Q: What does r²SCAN with HSE06 band edges give for Li on Sr's site in SrGa2O4 (P21/c) (site 4e at 0.46 0.74 0.15)?
A: The number of unpaired electrons in the +2 charge state is 1, the number of unpaired electrons in the +1 charge state is 0.00, the number of unpaired electrons in the 0 charge state is 1 and the number of unpaired electrons in the -1 charge state is 0.00.

Task: estimate the r²SCAN+rVV10 with HSE06 band edges result for Ba on K's site in K2GeSe3 (P-1) (site 2i at 0.1 0.2 0.12).
Answer: number of unpaired electrons in the +1 charge state 0.00, number of unpaired electrons in the 0 charge state 1 and number of unpaired electrons in the -1 charge state 0.00